Calculated properties

crystal & system & theory & remark & result \\
\hline
monoclinic ZrO2 & Cl_O–La_Zr, minimum-energy configuration at every charge state & HSE06 & not checked against measurements & acceptor ionization energy (0/1-) 4.94 eV; shift per unit pressure of the (0/-1) defect level measured from the valence band edge, E_T − E_V 10 meV/GPa; shift per unit pressure of the (0/-1) trap depth measured from the conduction band edge, E_C − E_T -14 meV/GPa \\
α-Al2O3 & Y_Al–V_Al, minimum-energy configuration at every charge state & r2SCAN & not checked against measurements & ε(1-/3-) − E_v 1.09 eV; shift per unit pressure of the (-1/-3) defect level measured from the valence band edge, E_T − E_V 12 meV/GPa; shift per unit pressure of the (-1/-3) trap depth measured from the conduction band edge, E_C − E_T 37 meV/GPa \\